Computed values

Crystal & Method & Remark & Result \\
\hline
TiTl/a-SiO2 interface & r2SCAN & a learned potential made the glass & EWF 3.96 eV; work function of the metal surface exposed by separating the interface 3.88 eV; unrelaxed work of separation 0.335 J/m2 \\
Fm-3m Ag(111) on P-3m1 Cs2PtC2(10-10) & r²SCAN+rVV10 with HSE06 band edges & this method failed a lab check: a barrier's change between two metals on one substrate & Schottky barrier Φ_n 1.47 eV; Schottky barrier Φ_p 0.0401 eV \\
Sb3Ti/a-HfSiO4 interface & r2SCAN & a learned potential made the glass; this method failed a lab check: effective work function on HfO₂ & EWF 4.61 eV \\
hexagonal Zr(0001)/hexagonal CdS(0001)A interface & r²SCAN+rVV10 & - & minimum distance across the interface d_min 2.52 Å; interfacial dipole shift 0.551 eV \\